Simulation summary

ωB97M-V//ωB97X-D3(BJ) run on gaseous Cu(C2H4)⁺, cation of: (ethylene)copper finished: spin degeneracy of the electronic ground state = 1
ωB97M-V//ωB97X-D3(BJ) run on gaseous Fe(iPr-amd), name: (N,N'-diisopropylacetamidinato)iron (remark: a ground state's spin is unsure) finished: spin degeneracy of the electronic ground state = 6
ωB97M-V//ωB97X-D3(BJ) run on gaseous IrCl3Br⁺, cation of: bromotrichloroiridium finished: spin degeneracy of the electronic ground state = 1
ωB97M-V//ωB97X-D3(BJ) run on gaseous RhCl(PF3)2⁺, cation of: chlorobis(trifluorophosphine)rhodium finished: spin degeneracy of the electronic ground state = 2
ωB97M-V//ωB97X-D3(BJ) run on gaseous Ni(CH3N(CH3)CH2CH(CH2)O)(dmap), dmap: 1-dimethylamino-2-propoxide finished: ground-state spin degeneracy 2S+1 = 2
ωB97M-V//ωB97X-D3(BJ) run on gaseous ScBr⁻, anion of: scandium monobromide finished: spin degeneracy of the electronic ground state = 2
ωB97M-V//ωB97X-D3(BJ) run on gaseous NbO(OMe)2⁺, cation of: dimethoxooxoniobium finished: spin degeneracy of the electronic ground state = 1
ωB97M-V//ωB97X-D3(BJ) run on gaseous ZrH2F⁺, cation of: fluorodihydridozirconium finished: spin degeneracy of the electronic ground state = 1
ωB97M-V//ωB97X-D3(BJ) run on gaseous MoCl(PMe3), name: chloro(trimethylphosphine)molybdenum finished: spin degeneracy of the electronic ground state = 6
ωB97M-V//ωB97X-D3(BJ) run on gaseous Au(PMe3)⁻, in loosely held pieces, anion of: (trimethylphosphine)gold finished: spin degeneracy of the electronic ground state = 1
ωB97M-V//ωB97X-D3(BJ) run on gaseous Zr(OEt)2⁻, anion of: diethoxozirconium finished: spin degeneracy of the electronic ground state = 2
ωB97M-V//ωB97X-D3(BJ) run on gaseous Cr(OH)2⁺, cation of: dihydroxochromium finished: spin degeneracy of the electronic ground state = 4
ωB97M-V//PBE0-D3(BJ) run on gaseous Ni(MeCp)2 finished: ground-spin-state multiplicity = 3
ωB97M-V//PBE0-D3(BJ) run on gaseous AuCl finished: ground-spin-state multiplicity = 1
ωB97M-V//ωB97X-D3(BJ) run on gaseous Ta(NtBu)(OH)2⁺, cation of: (tert-butylimido)dihydroxotantalum finished: spin degeneracy of the electronic ground state = 1
ωB97M-V//ωB97X-D3(BJ) run on gaseous Cu(OH)2⁻, anion of: dihydroxocopper finished: spin degeneracy of the electronic ground state = 1